Calculated properties

Bi3SbTe6 [No. 6], free-standing 2D crystal, 1 layer thick
functional: PBE+D3(BJ)
electron affinity (EA): 4.30 eV

ilmenite lithium metaniobate, (0001) slab, thickness t = 13.9 Å
functional: DFT (LDA)
electron affinity (EA): 3.01 eV
measured: LiNbO3 (R3c): electron affinity = 1.5 eV